| Compound | Case | Functional | Remark | Si 2p3/2 binding energy (referenced to the Fermi level, calibrated to one measured line) [eV] | EB(Si 2p3/2) − EB(substrate Si 2p3/2) [eV] |
|---|---|---|---|---|---|
| Si-terminated bare CoSi₂(111) surface (outermost trilayer Si-Co-Si) | surface Si atom (bonded to 3 Co and 2 Si, and to N and Sn of the adsorbate; 0.1 Å above the adsorbate-free surface's top heavy atom) beside reacted Sn(NMe2)4 (split into C6H18N3Sn (on Co and Si) and C2H6N (on Si)), coverage 0.91 per nm² | PBEsol ΔSCF on r2SCAN+rVV10 geometries | its lab check passed, but had no case like this; other products may be lower | 99.68 | 0.10 |